Calculated properties

gas-phase fragmentation of the HfCl2(NH2)2⁻ anion to HfCl2(NH2)⁻ and neutral NH2 | ωB97M-V//ωB97X-D3(BJ) (remark: not checked against measurements) | energy change on dissociation at 0 K 3.89 eV
gas-phase dissociation MgH(tBu)⁻ → MgH⁻ + tBu | ωB97M-V//ωB97X-D3(BJ) (remark: not checked against measurements) | energy change on dissociation at 0 K 1.40 eV
OH⁻(g) → O⁻(g) + H(g) | ωB97M-V//ωB97X-D3(BJ) (remark: not checked against measurements) | energy change on dissociation at 0 K 4.62 eV
unimolecular decomposition of the free RuF cation to F + Ru⁺ | ωB97M-V//ωB97X-D3(BJ) (remark: not checked against measurements; includes a large, rough spin-orbit shift; an atom's spin-orbit lowering may be too small) | energy change on dissociation at 0 K 3.12 eV
gas-phase dissociation Ga(CH2SiMe3)Cl2⁺ → Ga(CH2SiMe3)Cl + Cl⁺ | ωB97M-V//ωB97X-D3(BJ) (remark: not checked against measurements) | energy change on dissociation at 0 K 7.92 eV
gas-phase dissociation SiMe2(OH)2⁺ → SiMe(OH)2⁺ + CH3 | ωB97M-V//ωB97X-D3(BJ) (remark: not checked against measurements) | energy change on dissociation at 0 K 0.75 eV
gas-phase dissociation Mo(NtBu)2Me2⁻ → Mo(NtBu)Me2 + NtBu⁻ | ωB97M-V//ωB97X-D3(BJ) (remark: not checked against measurements; the double hybrid and the other functionals disagree) | energy change on dissociation at 0 K 5.61 eV
gas-phase dissociation InMe2(O2CH)⁻ (rearranged) → InMe2 + O2CH⁻ | ωB97M-V//ωB97X-D3(BJ) (remark: not checked against measurements) | energy change on dissociation at 0 K 1.59 eV
gas-phase dissociation IrMeCl3⁻ → IrMeCl2⁻ + Cl | ωB97M-V//ωB97X-D3(BJ) (remark: not checked against measurements; a ground state's spin is unsure) | energy change on dissociation at 0 K 2.99 eV
gas-phase fragmentation of the GeCl3(OAc)⁻ anion to GeCl3⁻ and neutral OAc | ωB97M-V//ωB97X-D3(BJ) (remark: not checked against measurements) | energy change on dissociation at 0 K 1.77 eV
the gas-phase dissociation WHF5⁻ → WHF4 + F⁻ | ωB97M-V//ωB97X-D3(BJ) (remark: not checked against measurements) | energy change on dissociation at 0 K 4.06 eV
gas-phase fragmentation of the WO2(OH)⁻ anion to WO2⁻ and neutral OH | ωB97M-V//ωB97X-D3(BJ) (remark: not checked against measurements) | energy change on dissociation at 0 K 5.35 eV
reaction Ti(O)H⁺(g) → TiO⁺(g) + H(g) | ωB97M-V//ωB97X-D3(BJ) (remark: not checked against measurements) | energy change on dissociation at 0 K 1.68 eV
reaction FeH(CO)3⁺(g) → FeH(CO)2⁺(g) + CO(g) | ωB97M-V//ωB97X-D3(BJ) (remark: not checked against measurements; far from the other functionals; a ground state's spin is unsure; a structure keeps a stray imaginary mode) | energy change on dissociation at 0 K 1.17 eV
gas-phase dissociation GaCl2(StBu)⁻ → GaCl2 + StBu⁻ | ωB97M-V//ωB97X-D3(BJ) (remark: not checked against measurements) | energy change on dissociation at 0 K 2.76 eV
reaction Co(CO)(NO)(N2)⁺(g) → Co(CO)(NO)⁺(g) + N2(g) | ωB97M-V//ωB97X-D3(BJ) (remark: not checked against measurements; spin-contaminated) | energy change on dissociation at 0 K 0.67 eV
reaction TaHCl2⁺(g) → TaCl2⁺(g) + H(g) | ωB97M-V//ωB97X-D3(BJ) (remark: not checked against measurements) | energy change on dissociation at 0 K 3.04 eV
gas-phase fragmentation of the SiClBr2I⁻ anion to I⁻ and neutral SiClBr2 | ωB97M-V//ωB97X-D3(BJ) (remark: not checked against measurements) | energy change on dissociation at 0 K 1.44 eV
gas-phase dissociation Ni(MeCp)⁺ → Ni + MeCp⁺ | ωB97M-V//ωB97X-D3(BJ) (remark: not checked against measurements; unsure, as CCSD(T) disagrees; a ground state's spin is unsure) | energy change on dissociation at 0 K 4.08 eV
reaction AsO(OH)⁺(g) → AsO(g) + OH⁺(g) | ωB97M-V//ωB97X-D3(BJ) (remark: not checked against measurements) | energy change on dissociation at 0 K 6.44 eV
the gas-phase dissociation RhCp(cod)⁻ → RhCp⁻ + cod, cod: 1,5-cyclooctadiene | ωB97M-V//ωB97X-D3(BJ) (remark: not checked against measurements; the ion is at best metastable) | energy change on dissociation at 0 K 2.61 eV
reaction AgCl(NH3)⁺(g) → AgCl⁺(g) + NH3(g) | ωB97M-V//ωB97X-D3(BJ) (remark: not checked against measurements) | energy change on dissociation at 0 K 1.91 eV
gas-phase dissociation GaMe2(SMe)⁻ → GaMe2⁻ + SMe | ωB97M-V//ωB97X-D3(BJ) (remark: not checked against measurements) | energy change on dissociation at 0 K 2.69 eV
the gas-phase dissociation Y(OH)⁺ → Y⁺ + OH | ωB97M-V//ωB97X-D3(BJ) (remark: not checked against measurements; a ground state's spin is unsure; spin-contaminated) | energy change on dissociation at 0 K 5.56 eV